Simulation summary

With r²SCAN+rVV10, we obtain for the reaction HfCp(NMe2)3 → C11H22HfN3* + H* (by C-H scission; HfCp(NMe2)3 = (cyclopentadienyl)tris(dimethylamido)hafnium) at a full inhibitor layer of butyl(dimethylamino)dimethylsilane (bound by SiMe2(nBu)(NMe2) → SiC8H20N* + ½ H2; 1.9 per nm²), less one molecule per cell, on bare ruthenium(0001) (1.57 nm² cell) (remark: not checked against measurements; the inhibitors move aside, over an unknown barrier) a reaction energy to the adsorbed products, relative to the separated reactants of -2.29 eV.